First-principles data

CsCd4P2As (No. 123) | PBEsol | bulk modulus B_0 32 GPa
Sc2GaAl2N5 (I-4m2) | PBEsol | bulk modulus B_0 172 GPa
Zn2CoSn (No. 194) | PBEsol | bulk modulus B_0 114 GPa
B4N2PAs (No. 156) | HISS | bulk modulus B_0 231 GPa